Computed values

Q: What does GGA-PBEsol give for Cu2GaAlTe4 in I-4 (remark: doubtful)?
A: The electron band mass is 0.20 m₀.

Q: What does GGA-PBEsol give for LaScO3 in P-6m2?
A: The electron band mass is 0.52 m₀.